crystal & space group & system & theory & remark & ⁴⁷Ti anisotropic hyperfine coupling b (A∥ = a + 2b) [MHz] \\
\hline
rutile TiO2 & P42/mnm & Tc on Ti's site, charge -2, spin 3/2, about Cs symmetry, nucleus: Ti with 6 O at 1.87 to 2.02 Å, 3.56 Å from the atom with the most spin & r2SCAN on HSE06 geometries & hardly checked against measurements for such a metal; this charge is never the stable one; the orbital term is left out, and may be large; in a test radical the isotropic part was over 25% off the all-electron value & -0.64 \\